compound, symmetry, case, functional, result, experiment
NiAs-type barium oxide, -, compare: structure, RPBE, V0 (RPBE) 21.73 Å3/atom; ΔEf (RPBE) -2.328 eV atom⁻¹, BaO (Fm-3m): formation enthalpy -548 kJ/mol (298.15 K)
cubic KAg3Ge4Si3S12, "P-43n, cubic", -, r²SCAN+rVV10, ΔEf -0.57 eV atom⁻¹, -
tetragonal Ba2Sr3Sc4Rh2Si2O10, "I4/mmm, tetragonal", -, DFT-PBEsol, "specific surface energy of the easiest face in its most favourable termination 0.25 J m⁻²; Φ (lowest-energy face, lowest-energy termination) 3.31 eV", -
NbMoTe3I, Pmmn, -, "the single-layer tool (HSE06, on r²SCAN+rVV10's structure)", band gap Eg of an isolated single layer at the HSE06 level 1.44 eV, -